DFT results

Formula & Symmetry & Functional & Volume [Å³ per atom] \\
\hline
intermetallic Fe$_5$Ni$_5$Cu$_2$ & #12 & r2SCAN meta-GGA & 11.3 \\